According to hybrid DFT (HSE06), Si dangling bond with three Si back-bonds in the presence of added OH, near the HfSiO4/Si(001) interface (0.6 Å into the Si from interface 2, the lower (001) face of Si against HfSiO4) (remark: one site in one model; its depth differs with its charge) has an integrated spin density in charge state 0 of 0.00 Bohr magnetons. At the hybrid DFT (HSE06) level, O interstitial near the interface of noncrystalline SiO2 on noncrystalline InGaZnO4 (model 2) (5.2 Å into the amorphous InGaZnO4 from interface 2, bonded to 1 O at charge +2, bonded to 1 Si + 2 Zn at charge -2) (remark: one site in one model; its depth differs with its charge) shows an integrated spin density in charge state +1 of 1 Bohr magnetons, a nearest-neighbor distance of the O atom, to O, charge state +1 of 1.295 angstrom, an IAO charge of the O atom, charge state +1 of -0.22 e and a peak single-atom spin from Hirshfeld population analysis, on O, in the +1 charge state of 0.58 Bohr magnetons. According to hybrid DFT (HSE06), oxygen vacancy (V_O) close to the interface between amorphous La2O3 and amorphous SiO2 (4.0 Å into the amorphous La2O3 from interface 2, at a site bonded to 4 La) (remark: one site in one model) has an integrated spin density in charge state 0 of 0.00 Bohr magnetons and a shortest distance between La atoms on opposite sides of the vacancy, charge state 0 of 3.77 angstrom. At the hybrid DFT (HSE06) level, interstitial oxygen close to the interface of m-HfO2(001) with amorphous SiO2 (0.1 Å into the amorphous SiO2 from interface 2, bonded to 2 Si at charge 0, bonded to 2 Si at charge -2) (remark: one site in one model; the defect moves or rebonds away from this site) shows an integrated spin density in charge state 0 of 0.00 Bohr magnetons, a nearest-neighbour distance of the O atom (O–Si), q = 0 of 1.597 angstrom and an IAO charge of the O atom, charge state 0 of -0.90 e. According to hybrid DFT (HSE06), paired Fe_Mo and O_S substitutionals at adjacent sites in free-standing monolayer 2H-MoS2 (remark: such sites, shapes and spins missed their lab check) has a net spin magnetic moment (q = -2) of 4 Bohr magnetons, a nearest-neighbour Fe–O distance in charge state -2 of 2.09 angstrom, a Fe Bader charge, charge state -2 of 1.29 e, a nearest-neighbour O–Mo distance in charge state -2 of 1.98 angstrom and an O Bader charge, charge state -2 of -1.10 e. At the hybrid DFT (HSE06) level, a regular O atom (as a self-trapping site) near the interface of amorphous Al2O3 on amorphous InGaZn4O7 (1.8 Å into the amorphous Al2O3 from interface 1, at a site bonded to 2 Al) (remark: one site in one model) shows an integrated spin density in charge state 0 of 0.00 Bohr magnetons. At the hybrid DFT (HSE06) level, a regular Hf atom (as a self-trapping site) near the interface of HfO2/SiO2 on Si0.75Ge0.25(001) strained to Si (2.8 Å into the amorphous HfO2 from interface 3, the second interface of SiO2 with HfO2, at a site bonded to 5 O) (remark: one site in one model) shows an integrated spin density in charge state 0 of 0.00 Bohr magnetons. At the hybrid DFT (HSE06) level, Si on Ga's site with added H near the interface of Al2O3 on GaN(0001) (3.5 Å into the GaN from interface 1, the Ga face, (0001), of GaN against Al2O3) (remark: one site in one model; the passivant doesn't stay bonded at the defect; its depth differs with its charge) shows an integrated spin density in charge state +2 of 0.00 Bohr magnetons. According to rev-vdW-DF2 on r2SCAN+rVV10 geometries, one HF molecule on free-standing graphene with a four-atom hole (one C and its three neighbours) (in its physisorption well) has a magnetic moment from the integrated net spin density of 0.00 Bohr magnetons. According to hybrid DFT (HSE06), (V_O + N) near the interface of amorphous Al2O3 with overlying orthorhombic Hf0.5Zr0.5O2(100) (0.7 Å into the amorphous Al2O3 from interface 1) (remark: one site in one model) has an integrated spin density in charge state +3 of 2 Bohr magnetons, a nearest-neighbour distance of the N atom (N–O), q = +3 of 1.246 angstrom, an IAO charge of the N atom, charge state +3 of -0.05 e and a peak single-atom spin from Hirshfeld population analysis, on N, in the +3 charge state of 1.13 Bohr magnetons. At the hybrid DFT (HSE06) level, a carbon vacancy close to the interface between a SiO2 overlayer and 4H-SiC(11-20) (6.9 Å into the 4H-SiC from interface 1, at a site bonded to 4 Si) (remark: one site in one model) shows an integrated spin density in charge state -1 of 1 Bohr magnetons, a shortest distance between Si atoms on opposite sides of the vacancy, charge state -1 of 2.53 angstrom and a peak single-atom spin from Hirshfeld population analysis, on Si, in the -1 charge state of 0.20 Bohr magnetons. At the hybrid DFT (HSE06) level, an O vacancy with added N near the interface of amorphous SiO2 on β-Ga2O3(-201) (1.0 Å into the β-Ga2O3 from interface 1) (remark: one site in one model) shows an integrated spin density in charge state +2 of 1 Bohr magnetons, a nearest-neighbour distance of the N atom (N–O), q = +2 of 1.310 angstrom, an IAO charge of the N atom, charge state +2 of -0.26 e and a peak single-atom spin from Hirshfeld population analysis, on N, in the +2 charge state of 0.54 Bohr magnetons. According to hybrid DFT (HSE06), a vacant As site close to the coherent, pseudomorphic Al0.25Ga0.75As/GaAs(001) interface (3.5 Å into the GaAs from interface 1, at a site bonded to 4 Ga) (remark: one site in one model) has an integrated spin density in charge state +1 of 0.00 Bohr magnetons and a shortest distance between Ga atoms on opposite sides of the vacancy, charge state +1 of 2.95 angstrom. At the hybrid DFT (HSE06) level, a vacant As site close to the coherent, pseudomorphic In0.5Al0.5As/In0.5Ga0.5As(001) interface (9.5 Å into the In0.5Ga0.5As from interface 2, at a site bonded to 2 Ga + 2 In) (remark: one site in one model) shows an integrated spin density in charge state -1 of 0.00 Bohr magnetons and a smallest Ga-In spacing across the vacancy for defect charge -1 of 2.83 angstrom. At the hybrid DFT (HSE06) level, Ga on Hf's site near the interface of amorphous HfO2 on amorphous InGaZn4O7 (6.0 Å into the amorphous HfO2 from interface 2, at a site bonded to 6 O) (remark: one site in one model) shows an integrated spin density in charge state +1 of 0.00 Bohr magnetons, a nearest-neighbour distance of the Ga atom (Ga–O), q = +1 of 1.837 angstrom and an IAO charge of the Ga atom, charge state +1 of 1.03 e. At the hybrid DFT (HSE06) level, an O vacancy near the interface of amorphous ZrO2 on amorphous SiO2 (5.6 Å into the amorphous SiO2 from interface 2, at a site bonded to 2 Si) (remark: one site in one model) shows an integrated spin density in charge state +1 of 1 Bohr magnetons, a shortest distance between Si atoms on opposite sides of the vacancy, charge state +1 of 3.81 angstrom and a peak single-atom spin from Hirshfeld population analysis, on Si, in the +1 charge state of 0.66 Bohr magnetons. At the hybrid DFT (HSE06) level, a Ga vacancy near the interface of HfO2 on GaAs(110) (7.1 Å into the GaAs from interface 2, the lower (110) face of GaAs against HfO2, at a site bonded to 4 As) (remark: one site in one model; the defect moves or rebonds away from this site) shows an integrated spin density in charge state +2 of 1 Bohr magnetons, a shortest distance between As atoms on opposite sides of the vacancy, charge state +2 of 2.48 angstrom and a peak single-atom spin from Hirshfeld population analysis, on Ga, in the +2 charge state of 0.35 Bohr magnetons. According to hybrid DFT (HSE06), (V_O + H) near the interface of amorphous SiO2 with overlying orthorhombic Hf0.5Zr0.5O2(100) (5.9 Å into the orthorhombic Hf0.5Zr0.5O2 from interface 1) (remark: one site in one model) has an integrated spin density in charge state -1 of 0.00 Bohr magnetons, a nearest-neighbour distance of the H atom (H–Hf), q = -1 of 1.998 angstrom and an IAO charge of the H atom, charge state -1 of -0.30 e. At the hybrid DFT (HSE06) level, N on Si's site with added H near the interface of SiO2 on Si(001) (model 2) (0.8 Å into the amorphous SiO2 from interface 1) (remark: one site in one model) shows an integrated spin density in charge state -2 of 0.00 Bohr magnetons. At the hybrid DFT (HSE06) level, near-interface Ga vacancy in a pseudomorphic Al0.5Ga0.5N/GaN(0001) heterostructure (4.2 Å into the GaN from interface 2, the N face, (000-1), of GaN against Al0.5Ga0.5N, at a site bonded to 4 N) (remark: one site in one model; the defect moves or rebonds away from this site) shows an integrated spin density in charge state +2 of 1 Bohr magnetons, a shortest distance between N atoms on opposite sides of the vacancy, charge state +2 of 1.43 angstrom and a peak single-atom spin from Hirshfeld population analysis, on N, in the +2 charge state of 0.42 Bohr magnetons. At the hybrid DFT (HSE06) level, Ti on Ga's site with added H near the interface of amorphous Al2O3 on β-Ga2O3(-201) (2.3 Å into the β-Ga2O3 from interface 1) (remark: one site in one model; its depth differs with its charge) shows an integrated spin density in charge state +2 of 0.00 Bohr magnetons. According to hybrid DFT (HSE06), Pt on Si's site near the interface of pseudomorphic Si0.75Ge0.25 on Si(001) (2.1 Å into the Si0.75Ge0.25 from interface 1, at a site bonded to 4 Si) (remark: one site in one model) has an integrated spin density in charge state -1 of 1 Bohr magnetons, a nearest-neighbour distance of the Pt atom (Pt–Si), q = -1 of 2.320 angstrom, an IAO charge of the Pt atom, charge state -1 of 0.26 e and a peak single-atom spin from Hirshfeld population analysis, on Pt, in the -1 charge state of 0.23 Bohr magnetons. According to hybrid DFT (HSE06), a regular Si atom (as a self-trapping site) near the interface of SiO2 on Si3N4 (5.4 Å into the amorphous Si3N4 from interface 1, at a site bonded to 4 N) (remark: one site in one model) has an integrated spin density in charge state 0 of 0.00 Bohr magnetons. According to hybrid DFT (HSE06), an O vacancy whose neighbors include 2 N in place of 2 O, near the interface of a-Al2O3 on a-SiO2 (0.6 Å into the amorphous Al2O3 from interface 1) (remark: one site in one model) has an integrated spin density in charge state -2 of 0.00 Bohr magnetons.